hexagonal VAl$_{5}$ [P6$_{3}$22, no. 182] by HSE06 hybrid DFT => calculated energy gap 0.00 eV
FeAs2O [Pmc21], neutral As vacancy (4-fold site), 32-atom cell, from the pure elements by rVV10 => formation enthalpy 0.90 eV
tetragonal Co$_{4}$PtAl$_{5}$ [P4/mmm, no. 123], neutral Al monovacancy (site 1 of 3), 40 atoms per supercell by SOGGA => electronic density of states near the Fermi level (within about 0.4 eV) 0.499 states/eV per atom
monoclinic YSc$_{4}$GaN$_{6}$ [P2/m, no. 10], substitutional O impurity at the N site (site 4 of 4), on 1 of 12 sublattice sites by revTPSS => calculated largest spacing between adjacent energy levels near the Fermi level 0.507 eV, calculated energy gap between occupied and unoccupied states 0.000 eV
monoclinic Pt$_{2}$S$_{3}$ [C2/m, no. 12], substitutional P impurity at the S site (site 3 of 3), on 1 of 18 sublattice sites by PET-MAD-S 1.6 (machine-learned potential) (remark: doubtful: it includes the strain energy of another functional's geometry) => ΔE$_{sub}$ 0.11 eV
tetragonal Sr$_{2}$AgAu$_{5}$Ga$_{8}$ [I4mm, no. 107] by r2SCAN meta-GGA (remark: doubtful: it includes the strain energy of another functional's geometry) => formation energy referenced to the P4/mmm phases of SrAg$_{3}$Ga$_{4}$ and SrAu$_{3}$Ga$_{4}$ -1.728 meV/atom
Cs2TaVCl12 [P2/m] by HSE06 hybrid DFT => V/N 34.7 A^3/atom
rhombohedral CrRuFeGe [R3m, no. 160], neutral Ru monovacancy, 32 atoms per supercell by vdW-DF-C09 (remark: doubtful: the moment doesn't fit the electron count, so bands are partly filled on this k-mesh) => total magnetization of the cell 0.596 Bohr magnetons, largest single-site spin moment (m$_{max}$) 2.121 Bohr magnetons
layered perovskite Sr$_{2}$TiO$_{4}$, (100) slab, thickness t = 3.9 Å by HSE06 hybrid DFT => mean nearest-neighbour (NN) spacing 2.037 angstrom, separation of the film's two opposite outermost atomic planes 2.825 angstrom, shortest nearest-neighbor distance 1.799 angstrom
cubic WSTe [F$\bar{4}$3m, no. 216], substitutional Cl impurity at the S site, on 1 of 16 sublattice sites by HSE06 hybrid DFT (remark: doubtful: the cells may differ in a second way, such as a distortion that only some of them made, so their differences needn't come from the stated change) => ΔE$_{sub}$ 0.21 eV
tetragonal W$_{2}$Al$_{5}$ [P4/mbm, no. 127], (100) slab, thickness t = 18.2 Å by optB86b-vdW (remark: doubtful: it includes the strain energy of another functional's geometry) => surface energy per unit area 2.30 J/m^2
CaHOF [Pmn21] by HSE06 hybrid DFT => cell parameter a 3.546 angstrom, cell length b 5.608 angstrom, c 4.947 angstrom, mass density 2.569 g cm⁻³, mean nearest-neighbour (NN) spacing 1.536 angstrom, shortest nearest-neighbor distance 0.967 angstrom
monoclinic Co$_{5}$Ni$_{4}$CuAg$_{2}$ [Cm, no. 8] by MACE-MPA-0 (machine-learned potential) => Voigt–Reuss–Hill shear modulus 52.51 GPa, Hill-averaged Young's modulus 141.7 GPa, highest zone-center phonon frequency of the computed cell 266.7 cm^-1, Voigt-Reuss-Hill Poisson ratio ν$_{VRH}$ 0.350, isotropic aggregate V$_{P}$ 4.989 km/s, polycrystalline shear wave velocity 2.399 km/s
monoclinic Fe$_{4}$RuCo$_{4}$Ni [Pm, no. 6] by PBEsol+SOC => electronic density of states near the Fermi level (within about 0.4 eV) 0.998 states/eV per atom, largest single-site spin moment (m$_{max}$) 2.711 Bohr magnetons, highest atom-resolved orbital moment m$_{L}$ in absolute value 0.066 Bohr magnetons
tetragonal CaZnSiGeN$_{4}$ [I$\bar{4}$, no. 82] by MACE-MPA-0 (machine-learned potential) => heat of formation -0.69 eV atom⁻¹
orthorhombic RbO$_{4}$Br [Pnma, no. 62], neutral Br monovacancy, 48-atom host supercell, chemical potentials taken from the elemental phases by r2SCAN meta-GGA (remark: doubtful: the cell isn't fully relaxed) => formation enthalpy 0.28 eV
cubic Ba$_{3}$CaO$_{4}$ [Pm$\bar{3}$m, no. 221] by HSE12 => electron effective mass 0.51 m₀
CoNi2Al4 [R-3m], (0001) surface, 6.5 Å film by SCAN+rVV10 (remark: doubtful: it includes the strain energy of another functional's geometry) => surface energy per unit area 2.00 J/m^2
rhombohedral ZrSe$_{2}$ [R$\bar{3}$m, no. 166], ultrathin sheet, 3-layer by vdW-DF-cx (remark: doubtful) => electron effective mass 0.36 m₀
La$_{2}$Rh$_{2}$Pd, (100)-oriented film, thickness ≈ 9 Å, indices referred to the ordered cell by vdW-DF-cx => electronic density of states near the Fermi level (within about 0.2 eV) 0.660 states/eV per atom
hexagonal Zr$_{5}$Ga$_{4}$ [P6$_{3}$/mcm, no. 193], substitutional Hf impurity at the Zr site (14-fold site), on 1 of 20 sublattice sites by SevenNet-0 (machine-learned potential) => ΔE$_{sub}$ 0.11 eV
triclinic Hf$_{4}$Zr$_{2}$S$_{3}$ [P$\bar{1}$, no. 2] by DFT (PBEsol) => K$_{0}$ 140 GPa
In2Al3N5 [C2], (100) surface, 3.6 Å film by HISS => calculated energy gap 1.04 eV
HfTiNiSi2 [I-4m2], (100) surface, 7.6 Å film by DFT (PBEsol) => work function φ 4.09 eV
rhombohedral Ti$_{2}$Co$_{3}$Sn$_{2}$ [R3m, no. 160], substitutional Pd impurity at the Co site (site 3 of 3), on 1 of 12 sublattice sites by DFT (PBEsol) => cell parameter a 4.218 angstrom, c 20.43 angstrom, mean dopant-site bond length (CN = 14) 2.786 angstrom, volume change per atom 1.562 %
monoclinic InAl$_{7}$P$_{5}$As$_{3}$ [Cm, no. 8], neutral Cu in an interstitial position, 32-atom host supercell, chemical potentials taken from the elemental phases by r2SCAN meta-GGA => formation enthalpy 2.20 eV
Ti$_{3}$Te, (111)-oriented film, approx. thickness 7 Å, Zr instead of the outermost Ti by DFT (PBEsol) => electronic density of states near the Fermi level (within about 0.2 eV) 1.047 states/eV per atom
monoclinic Ca$_{2}$PtAu [P2$_{1}$/m, no. 11] by SevenNet-l3i5 (machine-learned potential) => Voigt–Reuss–Hill shear modulus 20.58 GPa, Hill-averaged Young's modulus 54.87 GPa, Voigt-Reuss-Hill Poisson ratio ν$_{VRH}$ 0.333, isotropic aggregate V$_{P}$ 3.201 km/s, polycrystalline shear wave velocity 1.601 km/s, Debye temperature from elastic constants 184.3 K
monoclinic RbAuSeS$_{2}$ [C2/c, no. 15] by sX-LDA => calculated energy gap 2.11 eV
orthorhombic MgCN$_{2}$ [Pnma, no. 62], substitutional S impurity at the N site (site 2 of 2), on 1 of 16 sublattice sites by HSE06 hybrid DFT => ΔE$_{sub}$ 3.23 eV
trigonal Ni$_{2}$AuCuSn$_{4}$ [P$\bar{3}$m1, no. 164], substitutional Bi impurity at the Sn site (next to 3 Cu and 3 Ni), on 1 of 16 sublattice sites by r²SCAN+SOC (remark: doubtful: it includes the strain energy of another functional's geometry) => ΔE$_{sub}$ 0.52 eV
trigonal AuSnAs [P3m1, no. 156], substitutional Bi impurity at the Sn site, on 1 of 9 sublattice sites by r²SCAN+D3(BJ)-ATM => ΔE$_{sub}$ 0.32 eV